{"formula": "AlO* → Al* + O* on RuAl(110) (Al/Ru termination)", "xc": "harmonic transition-state theory on optB88-vdW//rev-vdW-DF2", "remark": "the same calculation in rev-vdW-DF2 missed its lab check on barriers", "log10 of the forward rate constant in s⁻¹ at 200 °C": 10.4, "log10 of the forward rate constant in s⁻¹ at 300 °C": 10.8, "log10 of the forward rate constant in s⁻¹ at 400 °C": 11.1, "common logarithm of the rate constant of the back reaction in s⁻¹ per site, at 300 °C and unit coverages": 10.8}
{"formula": "reaction TiCpCl3* → TiCl3* + (Cp)* on Si-terminated C54-TiSi2(111) precovered with 8.8 Si per nm²", "case": "periodic surface cell of 1.36 square nanometres", "xc": "harmonic transition-state theory on optB88-vdW//rev-vdW-DF2", "remark": "the same calculation in rev-vdW-DF2 missed its lab check on clean surfaces' barriers; may be too fast, as any rise to the separated fragments isn't counted", "log10 of the forward rate constant in s⁻¹ at 200 °C": -4.1, "log10 of the forward rate constant in s⁻¹ at 300 °C": -1.2, "log10 of the forward rate constant in s⁻¹ at 400 °C": 0.8, "log10 of the reaction probability per gas-surface collision at 300 °C": -12.5}
{"formula": "*COOH → *CO2 + *H on CO*-precovered Rh(211), 5.6 CO* nm⁻²", "case": "periodic surface cell of 1.07 square nanometres", "xc": "harmonic transition-state theory on rev-vdW-DF2", "remark": "this method missed its lab check on clean surfaces' barriers; the barrier may be too high, as the path starts above the reactants' lowest state", "log10 of the forward rate constant in s⁻¹ at 200 °C": 4.7, "log10 of the forward rate constant in s⁻¹ at 300 °C": 6.2, "log10 of the forward rate constant in s⁻¹ at 400 °C": 7.2, "common logarithm of the rate constant of the back reaction in s⁻¹ per site, at 300 °C and unit coverages": 3.5}
{"formula": "the reaction Ru(C2H5)Cp(CO)2* → Ru(C2H4)Cp(CO)2* + H* on Ru(0001) precovered with 5.0 O per nm²", "case": "1.59 nm² cell", "xc": "harmonic transition-state theory on r²SCAN+rVV10//rev-vdW-DF2", "remark": "the same calculation in rev-vdW-DF2 missed its lab check on clean surfaces' barriers; may be too fast, as any rise to the separated fragments isn't counted", "log10 of the forward rate constant in s⁻¹ at 200 °C": 4.1, "log10 of the forward rate constant in s⁻¹ at 300 °C": 5.5, "log10 of the forward rate constant in s⁻¹ at 400 °C": 6.4}
{"formula": "surface reaction Al(CH3)2Cl* → Al(CH3)2* + Cl* over NiAl(110) (Al/Ni termination) at a Me-amd coverage of 3.0 per nm²", "case": "1.64 nm² cell, Me-amd: N,N'-dimethylacetamidinate", "xc": "harmonic transition-state theory on RPBE//rev-vdW-DF2", "remark": "may be too fast, as any rise to the separated fragments isn't counted; the reactant is unbound in this method, so this means little", "log10 of the forward rate constant in s⁻¹ at 200 °C": -22.2, "log10 of the forward rate constant in s⁻¹ at 300 °C": -16.6, "log10 of the forward rate constant in s⁻¹ at 400 °C": -12.6}
{"formula": "the reaction MoF5* → MoF4* + F* on Mo(110) precovered with 10.7 H per nm²", "case": "1.12 nm² cell", "xc": "harmonic transition-state theory on optB88-vdW//rev-vdW-DF2", "remark": "the same calculation in rev-vdW-DF2 missed its lab check on clean surfaces' barriers; an adsorbed state may be short-lived; may be too fast, as any rise to the separated fragments isn't counted", "log10 of the forward rate constant in s⁻¹ at 200 °C": 10.5, "log10 of the forward rate constant in s⁻¹ at 300 °C": 10.8, "log10 of the forward rate constant in s⁻¹ at 400 °C": 11.1}
{"formula": "reaction Ir(EtCp)(chd)* + O* → Ir(cyclo[CH2CHCHCHCHCH])(EtCp)* + OH* on Ir(111) precovered with 5.0 O per nm²", "case": "1.61 nm² cell, chd: 1,3-cyclohexadiene", "xc": "harmonic transition-state theory on optB88-vdW//rev-vdW-DF2", "remark": "the same calculation in rev-vdW-DF2 missed its lab check on clean surfaces' barriers; an adsorbed state may be short-lived; may be too fast, as any rise to the separated fragments isn't counted", "common logarithm of the rate constant of the forward reaction in s⁻¹ per site, at 200 °C and unit coverages": 2.6, "common logarithm of the rate constant of the forward reaction in s⁻¹ per site, at 300 °C and unit coverages": 4.5, "common logarithm of the rate constant of the forward reaction in s⁻¹ per site, at 400 °C and unit coverages": 5.8}
{"formula": "hydrogen transfer to the surface (SiH3CH3* → SiH2CH3* + H*) on Si-terminated CoSi2(111) with an initial Si adatom density of 16.1 nm⁻²", "case": "periodic surface cell of 1.12 square nanometres", "xc": "harmonic transition-state theory on RPBE//rev-vdW-DF2", "remark": "the reactant is unbound in this method, so this means little", "log10 of the forward rate constant in s⁻¹ at 200 °C": 4.4, "log10 of the forward rate constant in s⁻¹ at 300 °C": 5.7, "log10 of the forward rate constant in s⁻¹ at 400 °C": 6.6}